{"formula": "monoclinic AlNbO4", "sg": "C2/m", "case": "W on Nb's site", "xc": "r2SCAN with HSE06 band edges", "PL FWHM (300 K, hole capture, initial charge 0) [eV]": 0.70}
{"formula": "La₂ZnPtO₆", "sg": "P2₁/c, #14", "case": "lanthanum-site zirconium", "xc": "r2SCAN with HSE06 band edges", "remark": "further charges may be stable", "PL FWHM (300 K, hole capture, initial charge -1) [eV]": 0.60}
{"formula": "Li₂ScIO₆", "sg": "R3, #146", "case": "oxygen interstitial", "xc": "r2SCAN with HSE06 band edges", "PL band width W(300 K) for electron capture by the +1 state [eV]": 0.77}
{"formula": "ScPSe₃S", "sg": "P-1, #2", "case": "sulfur vacancy defect", "xc": "r2SCAN+rVV10 with HSE06 band edges", "remark": "further charges may be stable", "PL band width W(300 K) for electron capture by the +1 state [eV]": 0.42}
{"formula": "BaHf2O5", "sg": "C2/m", "case": "Mn on Hf's site, site 4i at 0.46 0 0.29", "xc": "r2SCAN with HSE06 band edges", "remark": "further charges may be stable", "PL band width W(300 K) for electron capture by the 0 state [eV]": 0.79}
{"formula": "ZrGe₂O₆", "sg": "C2/c, #15", "case": "germanium-site antimony", "xc": "r2SCAN with HSE06 band edges", "PL band width W(300 K) for electron capture by the 0 state [eV]": 0.86}
{"formula": "Bi₂WO₄(TeO₃)₂", "sg": "C2/c, #15", "case": "bismuth-site tin", "xc": "r2SCAN+rVV10 with HSE06 band edges", "PL FWHM (300 K, hole capture, initial charge -1) [eV]": 0.57}
{"formula": "Ba3SiO5", "sg": "I4/mcm", "case": "V on Si's site", "xc": "r2SCAN with HSE06 band edges", "PL FWHM (300 K, hole capture, initial charge 0) [eV]": 0.74}
{"formula": "foordite SnNb₂O₆", "case": "niobium interstitial", "xc": "r2SCAN with HSE06 band edges", "PL FWHM (300 K, hole capture, initial charge +3) [eV]": 0.59}
{"formula": "ZnZrNb2O8", "sg": "P2", "case": "O vacancy, site 2e at 0.28 0.8 0.81", "xc": "r2SCAN with HSE06 band edges", "remark": "further charges may be stable", "PL FWHM (300 K, hole capture, initial charge 0) [eV]": 0.71}
{"formula": "SrGa₂O₄", "sg": "P2₁, #4", "case": "gallium-site vanadium, Wyckoff site 2a, x = 0.22, y = 0.67, z = 0.72", "xc": "r2SCAN with HSE06 band edges", "remark": "further charges may be stable", "PL FWHM (300 K, hole capture, initial charge +1) [eV]": 0.75}